According to hybrid DFT (HSE06), Au on Si's site next to interstitial H in diamond cubic Si (Fd-3m) (charge 0, spin 1, about Cs symmetry, nucleus: Au with 1 H at 1.71 Å and 4 Si at 2.36 to 2.55 Å, part of the defect and with the most spin) (remark: the ground state is unsure) has a net spin on the atom (in its Voronoi cell) of 0.312 electrons, a net s spin on the atom (in its PAW sphere) of -0.005 electrons, a net p spin on the atom (in its PAW sphere) of 0.156 electrons and a net d spin on the atom (in its PAW sphere) of 0.066 electrons.